compound, symmetry, method, remark, average DOS within approximately ±0.4 eV of the Fermi level [states/eV per atom]
orthorhombic tantalum niobium oxide TaNbO4, Pmn2_1, DFT (LDA), -, 0.415
orthorhombic Ag-Cu-Al compound Ag3CuAl8, C222, LAK, doubtful, 0.287